PBEsol+DMFT run on monoclinic Ca2TiSiSe2O12 (space group C2) finished: calculated energy band gap = 4.23 eV
LAK run on monoclinic Y2Al3S6 (space group C2) (remark: doubtful: it includes the strain energy of another functional's geometry) finished: formation energy referenced to the C2/m phases of Al5S6 and Y5S6 = 63.49 meV atom⁻¹
HISS run on tetragonal TaNb4Ru5 (101) surface (space group P4/m), thickness t = 11.2 Å (remark: doubtful: it includes the strain energy of another functional's geometry) finished: specific surface energy = 2.87 J/m²
optB86b-vdW run on tetragonal BaMg2AgZn (100) surface (space group I4mm), thickness t = 6.8 Å (remark: doubtful) finished: density of states within about 0.2 eV of the Fermi energy = 0.764 states/eV per atom
HSE run on monoclinic Ag4CuAl3 (110) surface (space group P2/m), thickness t = 9.8 Å finished: WF = 4.53 eV
HSE12s run on monoclinic ZrTiNbN3 (010) surface (space group C2/c), thickness t = 14.0 Å (remark: doubtful: it includes the strain energy of another functional's geometry) finished: specific surface energy = 2.62 J/m²
HSE run on orthorhombic perovskite bismuth indate (space group Pna21) finished: median optical transition energy = 7.344 eV
r²SCAN run on LaRhGeO (space group P4/nmm), (100) surface, 10.3 Å film finished: WF = 3.55 eV
HSE run on Hf3PtAl3Ge2 (space group P-62m), (10-10) surface, 17.6 Å film (remark: doubtful: it includes the strain energy of another functional's geometry) finished: specific surface energy = 1.33 J/m²
WC run on monoclinic BaNi2P3 (space group P21/c) finished: calculated energy band gap = 0.00 eV
GGA-PBEsol run on monoclinic BiIn3S6 (010) surface (space group P21/m), thickness t = 3.9 Å finished: calculated energy band gap = 1.81 eV
HISS run on RhGeTe (space group Pbca), (010) surface, 9.6 Å film finished: calculated energy band gap = 0.00 eV